According to r²SCAN+rVV10, an orthorhombic (Pca2_1) ZrO₂(001) ferroelectric capacitor with Mo(110) electrodes at zero bias (8 cation planes thick, bcc Mo strained to fit the film, abrupt single-domain model, polarization counted from cubic fluorite, with 1/2 O added and 1/2 H added for each outermost cation at its top interface, polarized away from the top interface, at the interface that the polarization points away from) (remark: not checked against measurements) has a density of atomic contacts across the interface between film-side Zr and electrode-side Mo of 20.0 per nm², a closest Zr(film)···Mo(electrode) contact of 3.10 Å and a ⟨d⟩ of Zr(film)–Mo(electrode) contacts of 3.53 Å.